Computed values

Crystal & Symmetry & Case & Theory & Mean E$_{surf}$ [J/m²] & Mean tensile surface stress averaged over in-plane directions [N/m] \\
\hline
Au$_3$Y$_3$Sb$_4$ & I$\bar{4}$3d, no. 220 & (110) surface, terminated by 2 Sb, with YAu beneath and, on the other side, YAu-terminated, with Sb beneath & r2SCAN meta-GGA & 0.97 & 1.1 \\
Mn$_4$ZnO$_8$ & R$\bar{3}$m, no. 166 & (01$\bar{1}$2) surface, O-terminated, with Mn$_2$O$_2$ beneath and, on the other side, terminated by 2 O, with ZnMn$_2$ beneath & r2SCAN meta-GGA & 0.73 & 2.8 \\
TeSe & P1 & (011) surface, ending in half a plane of Te over Te and Se and, on the other side, ending in half a plane of Te over Se & r²SCAN+rVV10 & 0.28 & 0.4 \\
In$_3$Mg & Pm$\bar{3}$m, no. 221 & (110) surface, terminated by 2 In, with MgIn beneath and, on the other side, MgIn-terminated, with 2 In beneath & r2SCAN meta-GGA & 0.49 & 0.7 \\
Co2Sn3Te3 & R-3 & (01-12) surface, ending in Te over Sn3Te2 and, on the other side, ending in 2 Sn over 2 Te & r2SCAN meta-GGA & 0.88 & -0.1 \\
YCa$_3$Se$_4$ & Cmmm, no. 65 & (010) surface, Ca$_2$Se$_2$-terminated, with CaYSe$_2$ beneath and, on the other side, CaYSe$_2$-terminated, with Ca$_2$Se$_2$ beneath & r²SCAN+rVV10 & 0.64 & 1.0 \\
V$_7$Ge & Pm$\bar{3}$, no. 200 & (110) surface, VGe-terminated, with 2 V beneath and, on the other side, terminated by 2 V, with 2 V and 2 V beneath & r2SCAN meta-GGA & 2.81 & 2.4 \\
D022-Ga$_3$Ti & - & (101) surface, Ga-terminated, with Ga and Ti beneath and, on the other side, Ga-terminated, with Ti beneath & r2SCAN meta-GGA & 1.56 & 1.3 \\
Pt$_3$B & Imm2, no. 44 & (011) surface, Pt-terminated, with B beneath and, on the other side, Pt-terminated, with Pt and B beneath & r2SCAN meta-GGA & 1.46 & 2.5 \\
RuLaGe$_3$ & I4mm, no. 107 & (001) surface, terminated by 2 Ge, with Ru beneath and, on the other side, Ge-terminated, with La beneath & r2SCAN meta-GGA & 1.28 & 0.2 \\
orthorhombic Y$_3$Ge$_5$ & - & (101) surface, terminated by a half-occupied layer of Ge, with Ge and Ge beneath and, on the other side, terminated by a half-occupied layer of Ge, with 2 Ge beneath & r2SCAN meta-GGA & 0.86 & 1.5 \\
Gd2Au2Sn & P4/mbm & (100) surface, ending in Sn over Au and, on the other side, ending in Au over Gd & r2SCAN meta-GGA & 1.06 & 1.8 \\